First-principles data

1. GeMgN2 in Cm, No. 8, missing germanium atom (v_Ge), site 2a at 0.75 0 0.27: r2SCAN with HSE06 band edges (remark: further charges may be stable) transition level above valence band (+2/+1) 0.19 eV, transition level below conduction band (+2/+1) 2.57 eV, transition level above valence band (+1/0) 0.50 eV, transition level below conduction band (+1/0) 2.25 eV, transition level above valence band (0/-1) 1.83 eV, transition level below conduction band (0/-1) 0.93 eV
2. C54-Si2Ti, isolated Zr impurity: r2SCAN meta-GGA (remark: it replaces Ti) heat of solution at saturation 0.75 eV, change of volume 8.2 Å³ per solute atom